* GdIn (P4/mmm): r²SCAN Vzz(Gd) 1.05 ×10²¹ V/m², asymmetry parameter η of the Gd EFG tensor 0.00, magnitude of the Gd quadrupole coupling constant 32.1 MHz, Gd NQR frequency ν_NQR (highest line) 16.1 MHz, Vzz(In) -14.9 ×10²¹ V/m², asymmetry parameter η of the In EFG tensor 0.00
* InRh2Sc (P4/mmm): r²SCAN Vzz(Sc) -0.32 ×10²¹ V/m², asymmetry parameter η of the Sc EFG tensor 0.00, magnitude of the Sc quadrupole coupling constant 1.70 MHz, Sc NQR frequency ν_NQR (highest line) 0.364 MHz, Vzz(Rh) -5.66 ×10²¹ V/m², asymmetry parameter η of the Rh EFG tensor 0.10